First-principles data

At the r2SCAN level, F5 Mg1 Rb1 Tl2 (space group Immm, #71) shows a formation energy of -2.77 eV per atom.